DFT results

Task: estimate the r²SCAN+rVV10 result for adsorption structure of SiF4 on bare, non-hydroxylated m-HfO2(001) (coverage 0.95 per nm², intact) (remark: the surface is metastable, as it has a lower form; at best metastable, as a reacted form is lower in r2SCAN+rVV10; a bond of the surface opens).
Answer: shortest F_ads–Hf_surf bond distance 2.20 Å, shortest Si_ads–O_surf bond distance 1.64 Å and maximum adsorption-induced Si–F bond length change 0.163 Å